Calculated properties

Calculations on CsSiPTe [P-1] with r2SCAN+rVV10 yield a density of 3.84 g/cc and a cohesive energy of the solid of 3.48 eV atom⁻¹.

With r2SCAN+rVV10, averaged at 300 K, we obtain for Na2HgO2 [I4/mmm] an average hole effective mass of 2.99 mₑ.